PtPd$_5$Ge$_2$Si in Pm, monoclinic, ε_[100] = -2%, uniaxial
functional: PET-OMat-S (machine-learned potential)
E$_{strain}$: 1.865 meV atom⁻¹
uniaxial stress (+ tensile, − compressive): -1.980 GPa

InGaS2, sheet, +1.5% biaxial strain in its plane
functional: DFT (r2SCAN)
E$_{strain}$: 3.729 meV atom⁻¹
mean normal membrane stress (tension positive): 1.385 N/m

GaAl2AsSb2 in P3m1, -2.25% biaxial strain in the (0001) plane
functional: SevenNet-0 (machine-learned potential)
E$_{strain}$: 7.855 meV atom⁻¹
direction-averaged in-plane stress σ$_{ip}$ (positive for tension): -2.058 GPa

Sc$_2$GaY$_2$N$_5$ in I4/mmm, tetragonal, ε = +1% along [100], all other strain components zero
functional: PET-MAD-S 1.6 (machine-learned potential)
E$_{strain}$: 1.234 meV atom⁻¹
uniaxial stress (+ tensile, − compressive): 3.107 GPa

CuInW$_2$O$_8$ in C2/c, monoclinic, strained +4.5% in shear between [001] and [010]
functional: PET-OMat-S (machine-learned potential)
E$_{strain}$: 4.984 meV atom⁻¹
shear component of the stress tensor: 2.884 GPa

ScZnAlO$_4$ in R3m, rhombohedral, -1% isotropic strain within the (0001) plane
functional: DFT (r2SCAN)
E$_{strain}$: 2.360 meV atom⁻¹
direction-averaged in-plane stress σ$_{ip}$ (positive for tension): -3.487 GPa

Ge$_2$Sb$_2$Se$_5$ in Cm, monoclinic, +1.6% isotropic strain within the (010) plane
functional: DFT (r2SCAN)
E$_{strain}$: 2.616 meV atom⁻¹
direction-averaged in-plane stress σ$_{ip}$ (positive for tension): 0.987 GPa

TiSiO4 in Cmmm, +0.8% biaxial strain in the (010) plane
functional: rigid-ion Morse (force field)
E$_{strain}$: 2.401 meV atom⁻¹
direction-averaged in-plane stress σ$_{ip}$ (positive for tension): 5.056 GPa

CuSnO$_2$, sheet, uniaxial strain of +2% parallel to the shortest primitive vector, no Poisson relaxation
functional: DFT (PBEsol)
E$_{strain}$: 2.963 meV atom⁻¹

Sr$_2$ZrTiO$_6$ in I4/m, tetragonal, ε_[001] = +0.5%, uniaxial
functional: DFT (r2SCAN)
E$_{strain}$: 0.281 meV atom⁻¹
uniaxial stress (+ tensile, − compressive): 1.397 GPa

Pb6S3SeTe2 in C2/m, -1% biaxial strain in the (100) plane
functional: PET-OMAD-S (machine-learned potential)
E$_{strain}$: 1.576 meV atom⁻¹
direction-averaged in-plane stress σ$_{ip}$ (positive for tension): -0.898 GPa

Ge7Si in P3m1, -1.5% uniaxial strain along [11-20]
functional: DFT (PBEsol)
E$_{strain}$: 2.168 meV atom⁻¹
uniaxial stress (+ tensile, − compressive): -2.040 GPa

WS$_2$, sheet, under an in-plane biaxial strain of +0.75%
functional: MACE-MPA-0 (machine-learned potential)
E$_{strain}$: 1.695 meV atom⁻¹
mean normal membrane stress (tension positive): 1.212 N/m

SnSSe, sheet, in-plane uniaxial ε = +1.5%, ⊥ shortest lattice translation
functional: PET-OMat-S (machine-learned potential)
E$_{strain}$: 1.598 meV atom⁻¹
uniaxial stress (tension positive): 0.818 N/m

SiGe$_3$ in P-4m2, tetragonal, +3.6% isotropic strain within the (001) plane
functional: DFT (r2SCAN)
E$_{strain}$: 25.27 meV atom⁻¹
direction-averaged in-plane stress σ$_{ip}$ (positive for tension): 4.830 GPa

TiSn$_3$S$_8$ in R-3m, rhombohedral, ε_[11-20] = +1%, uniaxial
functional: PET-MAD-S 1.6 (machine-learned potential)
E$_{strain}$: 0.494 meV atom⁻¹
uniaxial stress (+ tensile, − compressive): 0.682 GPa